{"compound": "gaseous GaH(OMe)2", "system": "name: hydridodimethoxogallium", "method": "binary-encounter-Bethe (BEB) theory on Hartree-Fock orbitals with an ωB97M-V threshold", "remark": "not checked against measurements", "total cross section for ionization by electron impact at 100 eV [Å²]": 11.5, "total cross section for ionization by electron impact at 200 eV [Å²]": 9.72, "total cross section for ionization by electron impact at 500 eV [Å²]": 6.08, "total cross section for ionization by electron impact at 1000 eV [Å²]": 3.82}